Computed values

PBEsol (partly with r2SCAN force constants) + T-matrix and Boltzmann transport run on MgO (magnesium oxide) (Fm-3m), Ca on the Mg site (CaMg), neutral (remark: the same calculation in r2SCAN missed its lab check) finished: phonon thermal conductivity at room temperature and a defect density of 1 × 10¹⁷ cm⁻³ = 54.2 W/(m·K), k_L (300 K, defect conc. 1e18 cm⁻³) = 54.1 W/(m·K), phonon thermal conductivity at room temperature and a defect density of 1 × 10¹⁹ cm⁻³ = 53.4 W/(m·K), phononic thermal conductivity at room temperature with 1 × 10²⁰ defects per cubic centimeter = 48.0 W/(m·K), lattice thermal conductivity κ_L (300 K, 1e21 defects/cm³) = 31.7 W/(m·K)
r2SCAN + T-matrix and Boltzmann transport run on zinc-blende indium phosphide (F-43m), Te on the P site (TeP), charge +1, no free-carrier scattering, 1e20 defects/cm³ (remark: this method missed its lab check on dopants that give free carriers; the defect's scattering is probably a little low) finished: phonon thermal conductivity at room temperature with defect-induced force-constant changes but no mass difference = 35.7 W/(m·K)
r2SCAN + T-matrix and Boltzmann transport run on alpha-gallium(III) oxide, Ti on the Ga site (TiGa), charge +1, no free-carrier scattering, 1e20 defects/cm³, averaged over directions (remark: this method missed its lab check on dopants that give free carriers; the defect's scattering is probably a little low) finished: lattice thermal conductivity at room temperature with a boundary scattering length of 20 nm = 5.79 W/(m·K), lattice thermal conductivity at room temperature with a boundary scattering length of 100 nm = 8.98 W/(m·K), lattice thermal conductivity at room temperature with a boundary scattering length of 1000 nm = 13.3 W/(m·K)
PBEsol (partly with r2SCAN force constants) + T-matrix and Boltzmann transport run on diamond cubic silicon (Fd-3m), substitutional Se (SeSi), charge +2, no free-carrier scattering (remark: the same calculation in r2SCAN missed its lab check on dopants that give free carriers; from a small supercell, whose images affect the defect strongly) finished: phonon thermal conductivity at room temperature and a defect density of 1 × 10¹⁷ cm⁻³ = 131 W/(m·K), k_L (300 K, defect conc. 1e18 cm⁻³) = 129 W/(m·K), phonon thermal conductivity at room temperature and a defect density of 1 × 10¹⁹ cm⁻³ = 115 W/(m·K), phononic thermal conductivity at room temperature with 1 × 10²⁰ defects per cubic centimeter = 75.3 W/(m·K), lattice thermal conductivity κ_L (300 K, 1e21 defects/cm³) = 31.8 W/(m·K)